compound & symmetry & method & result \\
\hline
orthorhombic Mn₃FeRh₂As₃ & Amm2 & r²SCAN & E_form -0.42 eV per atom \\
orthorhombic EuTiN₂ & Pmmn & r²SCAN & per-atom electron population of the occupied Eu(5d) states 1.1; occupied Eu 5d band center relative to the Fermi level -3.50 eV; per-atom electron population of the occupied Eu(4f) states 6.8; occupied Eu 4f band center relative to the Fermi level -0.34 eV; per-atom electron population of the occupied Ti(3d) states 2.3; occupied Ti 3d band center relative to the Fermi level -4.39 eV \\
Cs2Sb & Pnma & r²SCAN+rVV10 & CBM effective mass 0.47 m_e \\
cubic Mg₂FeO₄ & Fd-3m & r²SCAN+U & per-atom electron population of the occupied Fe(3d) states 5.6; occupied Fe 3d band center relative to the Fermi level -5.13 eV; per-atom electron population of the occupied O(2p) states 5.2; occupied O 2p band center relative to the Fermi level -2.19 eV \\
orthorhombic La₂Rh₄Sn₃ & Cmce & r²SCAN & unscreened free-electron (Drude) plasma energy 2.50 eV; minimum unscreened ħω_p over polarizations 2.22 eV; lowest plasmon frequency 12.94 eV; solar absorptance α_s (opaque) 45 %; T_lum (film thickness 10 nm) 25 %; hyperbolic bandwidth 0.00 eV \\
Ba2ZnSbTe5 & Cmc21 & r²SCAN+rVV10 & E_form -1.04 eV per atom \\
tetragonal Sr₂MgGeN & P4/mmm & r²SCAN & ε_2 at 0.5 eV excluding the intraband (Drude) term 12; ε_2 at 0.75 eV excluding the intraband (Drude) term 10; ε_2 at 1 eV excluding the intraband (Drude) term 7.4; ε_2 at 1.25 eV excluding the intraband (Drude) term 3.8; ε_2 at 1.5 eV excluding the intraband (Drude) term 3.3; ε_2 at 2 eV excluding the intraband (Drude) term 6.5 \\
orthorhombic Y₅MgRh₆ & Immm & r²SCAN & DOS(E_F) 0.31 per eV per atom \\
rhombohedral SrMg₂Au₄Al & R-3m & r²SCAN & η of the EFG at Al 0.00; magnitude of e²qQ/h at the Al site 1.85 MHz; highest Al NQR frequency 0.554 MHz \\
CuCo3(PO4)4 & Pm & r²SCAN+U shifted to the HSE06 gap & RI at 589 nm (vibration direction 23° from a) 2.05; refractive index at 589 nm in a direction 5° from the b axis 2.37; index of refraction at 589 nm for light polarized 26° from the c-axis 3.10 \\
monoclinic CrTa₂S₆ & C2/m & r²SCAN+rVV10 & CBM effective mass 1.20 m_e \\
monoclinic C₁₇H₁₇NO₄Zn & C2 & r²SCAN+rVV10 & magnitude of e²qQ/h at the Zn site 12.5 MHz; highest Zn NQR frequency 3.58 MHz \\
monoclinic C₆H₁₈Cl₄MnN₂ & P2₁/c & r²SCAN+rVV10 & zz component of the N electric-field-gradient tensor in its principal axis system 1.84 ×10²¹ V/m²; η of the EFG at N 0.17; magnitude of e²qQ/h at the N site 0.911 MHz; highest N NQR frequency 0.723 MHz; zz component of the Mn electric-field-gradient tensor in its principal axis system -2.71 ×10²¹ V/m²; η of the EFG at Mn 0.30 \\
SrPtIn & P-62m & r²SCAN & DOS(E_F) 0.52 per eV per atom \\
hexagonal Mg₄Pd₂InAl & P-6m2 & r²SCAN & absorption cross section per unit volume of a small sphere in water from 400 to 700 nm 18 μm²/μm³; absorption cross section per unit volume of a small sphere in water from 700 to 1350 nm 5.4 μm²/μm³ \\
monoclinic Na₃Np₂VSe₆ & C2/m & r²SCAN & mean atomic volume 25.0 Å³ per atom \\
tetragonal YFe₄Zn₈ & I4/mmm & r²SCAN & E_form -0.09 eV per atom \\
Ba(BF4)2 & R-3m & r²SCAN & conduction-band effective mass parallel to the ab plane 0.56 m_e; effective electron mass in the c direction 0.72 m_e \\
orthorhombic ZrIr₆Al₅ & Cmmm & r²SCAN & per-atom electron population of the occupied Zr(4d) states 3.0; occupied Zr 4d band center relative to the Fermi level -4.12 eV; per-atom electron population of the occupied Ir(5d) states 8.1; occupied Ir 5d band center relative to the Fermi level -3.59 eV; per-atom electron population of the occupied Al(3p) states 2.2; occupied Al 3p band center relative to the Fermi level -5.01 eV \\
orthorhombic La₃Ni₂Cu₃ & Cmcm & r²SCAN & unscreened free-electron (Drude) plasma energy 2.72 eV; minimum unscreened ħω_p over polarizations 2.18 eV; lowest plasmon frequency 11.29 eV; LSPR quality factor −ε′/ε″ (λ = 633 nm) 0.26; solar absorptance α_s (opaque) 39 %; T_lum (film thickness 10 nm) 25 % \\
orthorhombic Sc₃P₂ & Pnma & r²SCAN & magnetic moment 0.17 μ_B/atom \\
hexagonal FeIrGa & P-62m & r²SCAN & per-atom electron population of the occupied Ga(4p) states 2.5; occupied Ga 4p band center relative to the Fermi level -4.35 eV \\
tetragonal C₁₆H₄₀CuN₁₄ & I4/m & r²SCAN+rVV10 shifted to the HSE06 gap & n_o(589 nm) 1.80; index of refraction along c at a wavelength of 589 nm 1.51 \\
Sr2AuAs2 & C2/m & r²SCAN+rVV10 & free-carrier plasma frequency 1.30 eV; root-mean-square Fermi velocity 6.25 ×10⁵ m/s; resistivity–mean free path product (ρλ) 186 ×10⁻¹⁶ Ω m²; minimum unscreened plasma frequency 0.52 eV; largest intraband plasma frequency 1.83 eV; product of bulk resistivity and mean free path (ρ_0λ) along the optimal axis 99.9 ×10⁻¹⁶ Ω m² \\